Calculated properties

crystal; symmetry; method; remark; total-energy difference E − E_Pmm2 [meV per atom]
FeCo3; Pm-3m; MEAM (force field); -; 13.62
tetragonal Fe4STe3; P4mm; DFT-r2SCAN; doubtful: it includes the strain energy of another functional's geometry; 48.59
tetragonal Sr2ZrTiO6; P4mm; MS2; doubtful: it includes the strain energy of another functional's geometry; -1.25
Pb4SSe3; P4/mmm; r2SCAN+rVV10; -; 0.14